Simulation summary

Compound  Space group  System  Theory  Magnetic moment [μB per atom]
WVS4  P-6m2, #187  lattice parameters set to WMoS4 values  GGA-PBEsol  0.12